First-principles data

Within r2SCAN meta-GGA, Mo<sub>4</sub>CrFe<sub>3</sub>Si<sub>4</sub> (space group Pm) is found to have a density of 7.55 g/cm³, a cohesive energy of 5.17 eV/atom and a states at Fermi level of 0.552 per eV per atom. Within r2SCAN+rVV10, BiCuP2Se6 (space group R-3) is found to have a density of 5.33 g/cm³, an energy above competing phases of 6 meV/atom and a cohesive energy of 3.22 eV/atom. GaO (space group Pnnm) was studied in r2SCAN meta-GGA, where its density equals 4.82 g/cm³, its energy above competing phases equals 36 meV/atom and its cohesive energy equals 4.57 eV/atom. Within r2SCAN meta-GGA, Fe<sub>3</sub>Al<sub>8</sub> (space group C2/c) is found to have a density of 4.27 g/cm³, an energy above competing phases of 10 meV/atom, a cohesive energy of 4.11 eV/atom and a states at Fermi level of 0.25 per eV per atom. Ni<sub>2</sub>·H<sub>2</sub>O (space group Cmm2) was studied in r2SCAN+rVV10, where its density equals 5.57 g/cm³, its energy above competing phases equals 52 meV/atom, its cohesive energy equals 4.06 eV/atom and its states at Fermi level equals 0.46 per eV per atom. Within r2SCAN+rVV10, Mn<sub>3</sub>SiSe<sub>5</sub> (space group P2<sub>1</sub>) is found to have a density of 4.36 g/cm³, an energy above competing phases of 33 meV/atom and a cohesive energy of 3.95 eV/atom. Within r2SCAN meta-GGA, LiIn<sub>2</sub>Si<sub>2</sub>N<sub>5</sub> (space group Cmc2<sub>1</sub>) is found to have a density of 5.07 g/cm³ and a cohesive energy of 4.74 eV/atom. KTcO(AsO<sub>4</sub>) (space group P-1) was studied in r2SCAN meta-GGA, where its density equals 4.67 g/cm³ and its cohesive energy equals 4.68 eV/atom.